DFT results

orthorhombic GaB2As3 [Cmc21], (110) surface, 5.4 Å slab; PBE+D4; ionization potential 5.08 eV